Computed values

With r²SCAN, we obtain for Ca2AlIn3O8 in Pm (remark: doubtful: the cell and its end members may not have kept one structure) a mixing energy relative to CaAl₂O₄ and CaIn₂O₄ in the P21/m structure of 36.4 meV atom⁻¹.